DFT results

AgLi (Pm-3m), lattice fixed to that of AgMg | PET-OMat-S (machine-learned potential) | incompressibility 21 GPa